Computed values

[PBEsol] CuAl3 (space group R-3m), (11-20) surface, 4.2 Å film: electronic DOS in a window of about ±0.2 eV centered on the Fermi energy = 0.434 states/eV per atom
[r2SCAN] AuInSb (space group F-43m), (110) surface, 7.1 Å film (remark: doubtful): electronic DOS in a window of about ±0.2 eV centered on the Fermi energy = 0.422 states/eV per atom
[r2SCAN] trigonal RuRhCoAl(11-20) (space group P3m1), slab thickness = 4.1 Å: electronic DOS in a window of about ±0.2 eV centered on the Fermi energy = 0.745 states/eV per atom, spin polarization P close to the Fermi level = -30.08 %, maximum spin magnetic moment on a single atom = 2.216 Bohr magnetons
[LDA] Sc4InGeC2 (space group P-6m2), (11-20) surface, 6.6 Å film: electronic DOS in a window of about ±0.2 eV centered on the Fermi energy = 0.422 states/eV per atom
[HSE06] tetragonal Zr3Fe2Au(101) (space group P4/mmm), slab thickness = 8.9 Å: electronic DOS in a window of about ±0.2 eV centered on the Fermi energy = 0.639 states/eV per atom
[HSE06] trigonal Zn2Al3 (space group P-3m1): electronic DOS in a window of about ±0.2 eV centered on the Fermi energy = 0.328 states/eV per atom
[BLYP] orthorhombic ScHf3Pt2(110) (space group Pmc21), slab thickness = 7.9 Å: electronic DOS in a window of about ±0.2 eV centered on the Fermi energy = 1.038 states/eV per atom
[BLYP] tetragonal VMo4GeSi2(101) (space group I4/mcm), slab thickness = 10.8 Å: electronic DOS in a window of about ±0.2 eV centered on the Fermi energy = 0.822 states/eV per atom
[r2SCAN] CeRu2P2 (space group I4/mmm), (100) surface, 4.0 Å film: electronic DOS in a window of about ±0.2 eV centered on the Fermi energy = 0.859 states/eV per atom
[LDA] LaZnAl (space group C2/m): electronic DOS in a window of about ±0.2 eV centered on the Fermi energy = 0.549 states/eV per atom
[SCAN+rVV10] tetragonal BaSr2Zn (space group P4mm): electronic DOS in a window of about ±0.2 eV centered on the Fermi energy = 1.035 states/eV per atom
[r2SCAN] cubic HfRhCoGa(110) (space group F-43m), slab thickness = 8.6 Å: electronic DOS in a window of about ±0.2 eV centered on the Fermi energy = 0.518 states/eV per atom, spin polarization P close to the Fermi level = 4.27 %, maximum spin magnetic moment on a single atom = 1.179 Bohr magnetons
[r2SCAN] tetragonal AuCu8(110) (space group I4/mmm), slab thickness = 10.9 Å (remark: doubtful): electronic DOS in a window of about ±0.2 eV centered on the Fermi energy = 0.340 states/eV per atom
[SOGGA] orthorhombic IrGe (space group Pnma): electronic DOS in a window of about ±0.2 eV centered on the Fermi energy = 0.558 states/eV per atom
[BEEF-vdW] monoclinic Sc5SiS5(100) (space group C2/m), slab thickness = 5.5 Å: electronic DOS in a window of about ±0.2 eV centered on the Fermi energy = 0.295 states/eV per atom
[PBEsol] rhombohedral BaIrNiCu(11-20) (space group R3m), slab thickness = 4.2 Å: electronic DOS in a window of about ±0.2 eV centered on the Fermi energy = 1.058 states/eV per atom, spin polarization P close to the Fermi level = -51.04 %, maximum spin magnetic moment on a single atom = 0.384 Bohr magnetons
[HSE06] trigonal SrAl2H2(11-20) (space group P-3m1), slab thickness = 13.5 Å: electronic DOS in a window of about ±0.2 eV centered on the Fermi energy = 0.183 states/eV per atom
[PBEsol] orthorhombic Pd6AgZn2 (space group Fmmm): electronic DOS in a window of about ±0.2 eV centered on the Fermi energy = 0.565 states/eV per atom
[r²SCAN+SOC] triclinic SnHgS2(110) (space group P-1), slab thickness = 9.2 Å: electronic DOS in a window of about ±0.2 eV centered on the Fermi energy = 0.166 states/eV per atom
[HSE12] hexagonal CaYPt4In2(11-20) (space group P-6m2), slab thickness = 9.1 Å: electronic DOS in a window of about ±0.2 eV centered on the Fermi energy = 0.328 states/eV per atom
[HSE06] tetragonal MnRh5In4(110) (space group P4/mmm), slab thickness = 4.5 Å: electronic DOS in a window of about ±0.2 eV centered on the Fermi energy = 0.327 states/eV per atom, spin polarization P close to the Fermi level = 4.12 %, maximum spin magnetic moment on a single atom = 4.277 Bohr magnetons
[LDA] MgScAu2 (space group Fm-3m), (110) surface, 14.0 Å film: electronic DOS in a window of about ±0.2 eV centered on the Fermi energy = 0.588 states/eV per atom
[LDA] Au3In5Sn, (010) film, about 14 Å thick ({110} on the underlying cubic axes), with Ag for the outermost In: electronic DOS in a window of about ±0.2 eV centered on the Fermi energy = 0.339 states/eV per atom
[PBEsol] tetragonal LaMn2GeSi(100) (space group I4mm), slab thickness = 6.0 Å: electronic DOS in a window of about ±0.2 eV centered on the Fermi energy = 0.836 states/eV per atom, spin polarization P close to the Fermi level = -17.55 %, maximum spin magnetic moment on a single atom = 2.609 Bohr magnetons